First-principles data

We ran PBEsol on the tetragonal ScMg4Ca3 (110) surface (space group P4/mmm, tetragonal) (10.7 Å thick) and found that its surface energy is 0.73 J m-2.
We ran r2SCAN on the tetragonal Zr2MgAs2 (100) surface (space group P4/mbm, tetragonal) (14.6 Å thick) and found that its mean distance to the closest neighbouring atom is 2.751 angstrom, its geometric slab thickness excluding atomic radii is 13.29 angstrom and its min. internuclear distance is 2.698 angstrom.
When the tetragonal Au4Ti (100) surface (space group I4/m, tetragonal) (9.7 Å thick) is calculated with r2SCAN, the mean distance to the closest neighbouring atom is 2.753 angstrom, the geometric slab thickness excluding atomic radii is 8.897 angstrom and the min. internuclear distance is 2.704 angstrom.
We ran LDA on a (100)-cut slab of Al3Ag4 (t_film ≈ 11 Å, surface ∥ parent {211}_cubic) (remark: doubtful) and found that its electronic density of states near the Fermi level (within about 0.2 eV) is 0.368 states/eV per atom.
We ran HISS on a two-dimensional structure of rhombohedral GaInSTe (space group R3m, rhombohedral) (layer number N = 1) (remark: doubtful) and found that its ionization energy is 6.77 eV.
When the (001) surface of ScAg2Zn (space group Cmcm) (4.6 Å film) is calculated with PBEsol, the WF is 4.08 eV.
When monoclinic W2TaZrC4 (space group P2_1/m, monoclinic) is calculated with PBEsol, the computed Eg is 0.00 eV.
When Ga substituting for Fe in L12 Ni3Fe (space group Pm-3m) (1 in 8) is calculated with PBEsol, the electronic density of states near the Fermi level (within about 0.4 eV) is 0.842 states/eV per atom, the spin polarisation of the electronic states near the Fermi level is -53.23 %, the cell spin magnetic moment is 33.12 μB and the highest spin magnetic moment among all atomic sites is 2.857 μB.
When ZrNb5Ir2 (space group P-4m2) is calculated with PET-MAD-S 1.6 (machine-learned potential), the E_f is -0.45 eV/atom.
We ran HSE06 on a V(Zn)^0 center (8-fold site) in tetragonal SnZn3Au4Ca2 (space group P-4m2, tetragonal) (30-atom supercell) and found that its electronic density of states near the Fermi level (within about 0.4 eV) is 0.339 states/eV per atom.
We ran PBEsol on a (110)-cut slab of InCuRhZr (thickness ≈ 9 Å, Co substituted for the outermost Cu) and found that its electronic density of states near the Fermi level (within about 0.2 eV) is 0.772 states/eV per atom.
We ran HSE06 on the (010) surface of La2ScTiO6 (space group P21/c) (11.3 Å film) and found that its computed Eg is 2.00 eV.